Simulation summary

amorphous HfO$_2$ surface with OH at an areal density of 6.7 nm⁻², Br atom (bonded to Si, and to Hf of the surface) of intact adsorbed SiBr4, coverage 0.84 per nm² by r²SCAN+rVV10 (remark: one small patch, and a learned potential made the glass; at best metastable, as a reacted form is lower) => bonded Br–Si distance 2.50 Å, Br–Hf(surf) bond length 2.87 Å, height above the topmost non-hydrogen atom of the adsorbate-free surface -0.5 Å
clean TiN(100), Br atom (bonded to Si, and to Ti of the surface; one of 4 alike) of intact adsorbed SiBr4, coverage 0.86 per nm² by r²SCAN+rVV10 (remark: partly dissociated, with a bond stretched by over 18%; at best metastable, as a reacted form is lower) => bonded Br–Si distance 2.67 Å, Br–Ti(surf) bond length 2.60 Å, height above the topmost non-hydrogen atom of the adsorbate-free surface 2.6 Å